First-principles data

Crystal & System & Method & Remark & A_iso(¹⁷⁷Hf) [MHz] & Axial hyperfine constant b of hafnium-177 with A∥ = a + 2b [MHz] \\
\hline
monoclinic hafnium dioxide & point defect V_O, charge +1, spin 1/2, on the O site with 3 Hf at a mean 2.08 Å, about C1 symmetry, nucleus: Hf with 6 O at 2.03 to 2.22 Å, with the most spin & DFT-HSE06 & hardly checked against measurements for such a metal; the orbital term is left out, and may be large; the isotropic part lacks core polarization & 142 & 12.4 \\